LDA run on chalcopyrite magnesium silicon diphosphide finished: E_form = -0.43 eV/atom
r²SCAN run on X2-scandium monosilicate [C2/c, #15] finished: E_form = -3.56 eV/atom
r²SCAN run on LaCoAl4 [Cmcm, #63] finished: E_form = -0.45 eV/atom
r²SCAN run on Li2Pt [P6/mmm, #191] finished: E_form = -0.56 eV/atom
r²SCAN run on Sc3Al [P63/mmc, #194] finished: E_form = -0.29 eV/atom
HSE06 run on Rb2AgVCl6 [I4/m, #87] finished: E_form = -1.67 eV/atom
r2SCAN+rVV10 run on Tl2SnF6 [P-3m1] finished: E_form = -2.49 eV/atom
r²SCAN run on SrCaGe [Pnma, #62] finished: E_form = -0.73 eV/atom